HSE06+D3 gives GeSi11C12 [Pm, monoclinic] a V/N of 10.2 A^3/atom.
r²SCAN predicts that Zr8C3Se6 [P2_1/m, monoclinic] has a site magnetic moment (max.) of 0.44 μB, a magnetization of 0.00 T, a magnitude of the spin polarization at the Fermi level of 0.00 % and an E(lowest non-FM order) − E(FM) of -11 meV per magnetic atom.
r2SCAN+rVV10 predicts that Na4Ag2SnCl8 [I4/mmm] has a total magnetic moment per atom of 0.00 μB per atom.
r2SCAN+rVV10 gives ScNi2Te4 [P-3m1, trigonal] a mass density of 7.26 g/cc, an energy above the convex hull of competing phases of 138 meV atom⁻¹, a cohesive energy of the solid of 3.93 eV per atom and a total density of states (TDOS) at EF of 0.47 per eV per atom.
r2SCAN+rVV10 gives Rb3Sr2NbO6 [C2/m] a total magnetic moment per atom of 0.00 μB per atom.
a constant relaxation time in r2SCAN with spin-orbit coupling predicts that Cs2InRhTe2Se2 [R-3m] (temperature: 300, doping: 20) has a thermopower at 300 K for electron doping of 10²⁰ cm⁻³ within the constant scattering time approximation of -176 uV/K and a CRTA Seebeck coefficient α at a p-type carrier density of 10²⁰ cm⁻³ and 300 K of 101 uV/K.
r²SCAN gives Pd2GeSb [P2_1/m, monoclinic] a calculated E_gap of 0.00 eV.
r2SCAN+rVV10 predicts that BaLaBeO3F [P-6m2] has a V/N of 16.1 A^3/atom.